compound & symmetry & system & method & result & experiment \\
\hline
alpha-zinc dichloride & - & - & r2SCAN+rVV10 & E_form -1.42 eV atom⁻¹ & formation enthalpy = -415.3 kJ/mol, or -1.435 eV/atom (α, 298 K) \\
TaO₂(OCN) & Pc, monoclinic & - & rVV10 & computed band-gap energy 2.32 eV & - \\
BaPtBr6 & F-43m & - & HSE06 hybrid DFT & computed band-gap energy 1.82 eV & - \\
BaSi₂B₂O₈ & P3̄c1, trigonal & - & DFT (PBEsol) & density 3.62 g cm⁻³ & - \\
silver gallium oxide Ag₅GaO₂ & P3̄m1, trigonal & - & isotropic Eliashberg theory in PBEsol & superconducting critical temperature T_c from the isotropic Eliashberg equations 0.0 K & - \\
intermetallic KGa₂ & Imma, orthorhombic & - & r2SCAN meta-GGA & E_form -0.13 eV atom⁻¹ & - \\
SnSe2 & P42/nmc & temperature: 300, bands: hse06, carriers: electrons, doping: 19 & AMSET (r2SCAN's bands fitted to HSE06's, with spin-orbit coupling) & fraction of electron scattering due to polar phonons in the pure crystal at 300 K 98 %; intrinsic electron–polar-phonon scattering rate at 300 K 40.4 per ps; electrical conductivity at an electron concentration of 10¹⁹ cm⁻³ and 300 K (AMSET) 581 S/cm; Seebeck coefficient calculated with AMSET at 300 K and an electron concentration of 10¹⁹ cm⁻³ -109 μV K⁻¹ & - \\
GaSn₂Br₄Cl & I4/mcm, tetragonal & - & r2SCAN meta-GGA & net magnetization 0.00 μB per atom & - \\
LuSeI & Pmmn, orthorhombic & - & r2SCAN+D4 & electron effective mass m* 0.62 m0 & - \\
strontium tin fluoride SrSnF₄ & P4/nmm, tetragonal & - & HSE06 hybrid DFT & computed smallest direct band-gap energy E_g,dir 4.53 eV & - \\
mercury chromium fluoride HgCrF₈ & R3̄, rhombohedral & - & r2SCAN+rVV10 & density 4.96 g cm⁻³; decomposition energy (negative if stable) 78 meV per atom; atomization energy per atom 3.10 eV atom⁻¹ & - \\
2H β-copper thiocyanate & - & - & r2SCAN+rVV10 & density 3.04 g cm⁻³; decomposition energy (negative if stable) 302 meV per atom; atomization energy per atom 4.78 eV atom⁻¹ & CuSCN (phase not stated): density = 2.846 g/cm³ \\
nickel beryllium silicide Ni₂BeSi₂ & P3̄m1, trigonal & - & DFT (PBEsol) & net magnetization 0.00 μB per atom & - \\
palladium indium germanide Pd₅InGe & P4/mmm, tetragonal & - & r2SCAN meta-GGA & E_form -0.52 eV atom⁻¹ & - \\
RbCo2P2 & I4/mmm & - & r2SCAN+rVV10 & cell volume per atom 18.2 A^3/atom & - \\
GeO(SO4) & C2/c & element: O & r2SCAN meta-GGA & avg. screening shift (O 1s) 2.66 eV & - \\